We ran DFT-r2SCAN on monoclinic Sn5Cu6 and found that its current spin polarisation (positive for majority spin) is 0.00 %, its smallest principal value of the plasma frequency tensor is 5.50 eV, its largest plasma energy ħω_p along any direction is 6.12 eV, its ρλ is 13.3 10⁻¹⁶ Ω m², its ρ0λ along the optimal transport axis is 12.1 10⁻¹⁶ Ω m² and its worst-axis ρλ product is 14.0 10⁻¹⁶ Ω m².
When MoTi3 [Immm] is calculated with DFT-r2SCAN, the current spin polarisation (positive for majority spin) is 0.00 %, the smallest principal value of the plasma frequency tensor is 3.36 eV, the largest plasma energy ħω_p along any direction is 4.95 eV, the ρλ is 9.0 10⁻¹⁶ Ω m², the ρ0λ along the optimal transport axis is 6.5 10⁻¹⁶ Ω m² and the worst-axis ρλ product is 14.1 10⁻¹⁶ Ω m².
When BiSn4 [R-3m] is calculated with DFT-r2SCAN, the current spin polarisation (positive for majority spin) is 0.00 %, the smallest principal value of the plasma frequency tensor is 7.80 eV, the largest plasma energy ħω_p along any direction is 8.12 eV, the ρλ is 9.7 10⁻¹⁶ Ω m², the ρ0λ along the optimal transport axis is 9.5 10⁻¹⁶ Ω m² and the worst-axis ρλ product is 10.2 10⁻¹⁶ Ω m².
When alpha-WB [I41/amd] is calculated with DFT-r2SCAN, the current spin polarisation (positive for majority spin) is 0.00 %, the smallest principal value of the plasma frequency tensor is 4.97 eV, the largest plasma energy ħω_p along any direction is 6.31 eV, the ρλ is 10.6 10⁻¹⁶ Ω m², the ρ0λ along the optimal transport axis is 9.3 10⁻¹⁶ Ω m² and the worst-axis ρλ product is 14.5 10⁻¹⁶ Ω m².